compound	symmetry	functional	r2SCAN gap without the coupling [eV]
ScAgBaSe3	Pnma	r2SCAN	1.07